DFT results

compound & symmetry & system & method & remark & result \\
\hline
In2AlSb3 & Cm & (010) surface, 11.5 Å film & HSE12s+SOC & - & calculated band gap 0.0 eV \\
BaZn₂Bi₂ & I4/mmm & - & r2SCAN+D3(BJ)-ATM & - & density of states within about 0.2 eV of the Fermi level 0.251 states/eV per atom \\
Ru₃CoAl₄ & I4/mmm & - & DFT-PBEsol & - & volume 13 Å³ per atom \\
VCr2 & I4/mmm & (001) surface, 8.6 Å film & DFT (LDA) & doubtful: it includes the strain energy of another functional's geometry & surface energy 4.2 J/m² \\
Cu₄As₄ClF₁₉ & P1 & - & TM & not the ground state; doubtful: the moment doesn't fit the electron count, so bands are partly filled on this k-mesh & largest spin moment on one atom 0.746 μB \\
Ag7Cu2 & C2/m & - & r2SCAN+SOC & - & density of states within about 0.4 eV of the Fermi level 0.258 states/eV per atom \\
CsTlCl₂ & R3m & Cd-on-Tl substitution (Cd_{Tl}), 25% Cd doping & DFT-PBEsol & - & net spin moment of the cell 1 μB; largest spin moment on one atom 0.324 μB \\
Sc2PtPd & Fm-3m & (110) surface, 6.9 Å film & DFT-HSE06 & - & work function 3.7 eV \\
GaB₄As₅ (100) & Imm2 & thickness t = 6.9 Å & DFT-HSE06 & - & calculated smallest direct gap 1.170 eV \\
AgBC₄N₄ & P4̄3m & Au-on-Ag substitution (Au_{Ag}), on 1 of 4 sublattice sites & DFT-PBEsol & - & substitution energy 0.9 eV \\
NpIrSn (101̄0) & P6̄2m & thickness t = 19.0 Å & optPBE-vdW & - & magnetic moment 1.1 μB per atom \\
Co₂Pt₃Ni₄ (100) & C2/m & thickness t = 10.4 Å & HISS & doubtful: the run may have ended in a false, metastable or unconverged electronic or spin state & largest spin moment on one atom 2.587 μB \\